At the optB88-vdW level, La$_{2}$YTl$_{3}$S$_{3}$TeSe$_{2}$ (space group P1) (remark: doubtful: it includes the strain energy of another functional's geometry) shows an energy of mixing ΔE$_{mix}$ (reference states: La$_{3}$Tl$_{3}$S$_{3}$TeSe$_{2}$ and Y$_{3}$Tl$_{3}$S$_{3}$TeSe$_{2}$, both in space group Cm) of 4.316 meV atom⁻¹.